Task: estimate the r²SCAN result for dimanganese phosphide (space group P4/nmm).
Answer: real relative permittivity (n² − k²) at 633 nm 8.5 and Im(ε) at 633 nm 24

Task: estimate the r²SCAN result for Ni3V2S8 (space group Pbam).
Answer: conduction-band density-of-states effective mass 3.2 mₑ, effective conduction band density of states (300 K) 1.4e+20 cm⁻³, energy distance from the lowest conduction band to the next 0.00 eV, effective hole mass 2.3 mₑ, effective hole mass for density of states calculations 3.7 mₑ and hole effective density of states (Nv) at 300 K 1.8e+20 cm⁻³